BEEF-vdW, on RPBE's structures gives the (111) surface plane of Au8Ag7As (I4/mmm) (slab: large) an adsorption energy of COOH by BEEF-vdW of -0.12 eV.